* ScAuIn(11-20) surface [P-6m2], 4.7 Å slab: r2SCAN+SOC (remark: doubtful) mean density of states in a window of roughly ±0.2 eV centred on E<sub>F</sub> 1.166 states/eV per atom
* FeAs, (001) surface slab, t ≈ 9 Å, outermost As atoms replaced with Sb: DFT-HSE06 (remark: doubtful) work function 4.85 eV
* SbPS4 [C2221]: DFT (LDA) directionally averaged hole effective mass (harmonic mean) 0.923 m₀
* Li2GeZrSe4 [P2/m], P_Se (next to 1 Ge, 3 Li and 2 Zr), 1-in-16 replacement: DFT-HSE06 (remark: doubtful: it includes the strain energy of another functional's geometry) substitution energy E<sub>sub</sub> 1.58 eV
* WSTe, Bi substituting for Te in a sheet, 1 in 12: DFT-PBEsol computed maximum bandgap in the neighbourhood of the Fermi energy 0.860 eV, computed HOMO-LUMO gap 0.062 eV
* Sr<sub>2</sub>CaI<sub>6</sub>, 2D sheet: DFT-HSE06 electron affinity 2.28 eV
* Na<sub>2</sub>AgTlF<sub>6</sub> [R3]: DD-RSH-CAM (remark: doubtful) computed maximum bandgap in the neighbourhood of the Fermi energy 5.831 eV
* MgCdZn<sub>2</sub>O<sub>4</sub> [I-42m], neutral zinc-on-cadmium antisite defect, 32 atoms per supercell: r2SCAN+SOC computed maximum bandgap in the neighbourhood of the Fermi energy 1.386 eV, computed HOMO-LUMO gap 1.386 eV
* FrLiAg<sub>2</sub>S<sub>2</sub> [C2/m]: DFT-PBEsol volume per atom 31.1 Å3/atom
* YIrZn [Cmcm], (100) surface, 6.2 Å film: DFT-PBEsol work function 3.67 eV
* In<sub>3</sub>P<sub>2</sub>As(010) surface [Cc], 18.9 Å slab: DFT-HSE06 computed band gap E<sub>g</sub> 1.43 eV
* Ti2Ni-type Hf<sub>2</sub>Rh, zirconium on the hafnium site (6-fold site), sublattice concentration 1/16: DFT-PBEsol mean density of states in a window of roughly ±0.4 eV centred on E<sub>F</sub> 0.921 states/eV per atom
* HgZn4Se3STe [Pm]: Stillinger-Weber (force field) polycrystalline shear wave velocity 2.107 km/s, Θ<sub>D</sub> (elastic) 243.7 K
* Al4N3P [P3m1], neutral Al vacancy (site 3 of 4), 32-atom cell, from the pure elements: DFT-r2SCAN energy of formation 5.45 eV
* BaPd<sub>4</sub>BiP<sub>2</sub> [P4/mmm]: DFT-PBEsol mean density of states in a window of roughly ±0.4 eV centred on E<sub>F</sub> 0.647 states/eV per atom
* LaZrN<sub>2</sub> [R-3m], neutral nitrogen vacancy defect, 28-atom supercell, elemental reference states: DFT-r2SCAN energy of formation 3.73 eV
* Sr<sub>6</sub>PtBi<sub>2</sub> [P-62m], neutral strontium vacancy defect (11-fold site), 27 atoms per supercell: DFT-HSE06 mean density of states in a window of roughly ±0.4 eV centred on E<sub>F</sub> 0.509 states/eV per atom
* RaIrPtSe6 [P312]: DFT-r2SCAN density 6.734 g cm⁻³, average distance from each atom to its closest neighbor 2.564 Å, unit-cell edge length a 6.412 Å, lattice constant c 7.530 Å, mean Se–neighbor distance (2 nearest neighbors) 2.469 Å
* HfZr3Ni4Au2 [Amm2]: DFT-r2SCAN mean Zr–neighbor distance (6 nearest neighbors) 2.653 Å
* MgYPd<sub>4</sub>Sn<sub>2</sub>(11-20) surface [R-3m], 9.2 Å slab: r2SCAN+D3(BJ)-ATM computed band gap E<sub>g</sub> 0.00 eV
* Ga<sub>8</sub>N<sub>3</sub>P<sub>3</sub>Sb<sub>2</sub> [Cm]: DFT-PBEsol ΔE<sub>f</sub> -0.09 eV per atom
* Sc<sub>4</sub>Ru<sub>3</sub>Fe(100) surface [I4/mmm], 8.9 Å slab: DFT-PBEsol (remark: doubtful) near-E<sub>F</sub> spin polarization -32.89 %
* K<sub>2</sub>ZnTe<sub>2</sub> [C2/c], neutral tellurium-on-zinc antisite defect, 30-atom supercell, elemental reference states: optB88-vdW (remark: doubtful: it includes the strain energy of another functional's geometry) energy of formation 2.16 eV
* BaAuSn<sub>3</sub>(100) surface [I4mm], 5.0 Å slab: DFT (LDA) (remark: doubtful) work function 3.90 eV